Computed values

[r²SCAN+rVV10] Pb3CdTe4 (P4/mmm, #123): calculated band gap = 0.0 eV
[OFR2] HfAu2Zn (P4/mmm, #123): calculated band gap = 0.0 eV